When an O atom (bonded to 2 Si at 1.64 Å with an angle of 149°; 1.6 Å from the defect's centre; at the Si/SiO2 interface at the channel's lower face) at a Si dangling bond (backed by two Si and one O) (charge 0; spin moment 1 μB; 0.5 Å into the Si from the Si/SiO2 interface at the channel's lower face) in a stack of Hf0.5Zr0.5O2/SiO2 on Si(001) is calculated with HSE06 ΔSCF (remark: atoms' shifts narrowly missed their lab check; one small model of the interface; the mean of any spin-split line), the O 1s core-electron binding energy (CEBE) minus its mean inside the amorphous SiO2 on the channel's top face without the defect is -1.29 eV.
We ran HSE06 ΔSCF on an O atom (bonded to 4 In at 2.10 to 2.17 Å; 3.0 Å from the defect's centre; 2.4 Å into the amorphous In2O3 from the interface) at an O vacancy with added N (charge -1; at the interface) in a stack of amorphous In2O3 with an amorphous HfO2 overlayer (remark: atoms' shifts narrowly missed their lab check; one small model of the interface) and found that its O 1s binding energy shift relative to the average inside the defect-free amorphous In2O3 is -0.76 eV.
We ran LAK ΔSCF on r²SCAN geometries on an O atom (neighbours Zn at 1.99 Å (which has 4 O), In at 2.09 Å (6 O), In at 2.18 Å (5 O), In at 2.41 Å (6 O); 2.6 Å from the defect) at interstitial H (charge -1; as H on metal; nearest metals In at 1.9 Å, In at 2.0 Å, In at 2.9 Å, In at 3.1 Å and In at 3.3 Å) in amorphous In-Zn oxide (In:Zn = 5:1) (remark: not checked against measurements; a learned potential made the glass; usually not the lowest form at this charge; includes a lasting rearrangement of the glass; without the cell's charged background, about 0.2 eV higher per unit of positive charge) and found that its ΔBE(O 1s) relative to the O mean in the defect-free film is -0.28 eV.
We ran HSE06 ΔSCF on r²SCAN geometries on an O atom (neighbours Ga at 1.85 Å (which has 4 O), Zn at 1.94 Å (4 O), Zn at 1.94 Å (4 O), Zn at 2.32 Å (3 O); 2.58 Å from the defect) at an O vacancy holding one H (charge -1; as H on metal; the missing O was bonded to 1 Ga and 2 Zn; nearest metals Zn at 1.5 Å, Ga at 1.6 Å, Zn at 1.9 Å, Ga at 3.2 Å and Zn at 3.2 Å) in gallium zinc oxide (amorphous, 1 Ga per 2 Zn) (remark: not checked against measurements; a learned potential made the glass; metals trap two of the electrons, and in HSE06 such forms are almost never as stable as charge +1; without the cell's charged background, about 0.2 eV higher per unit of positive charge) and found that its ΔBE(O 1s) relative to the O mean in the defect-free film is -0.10 eV.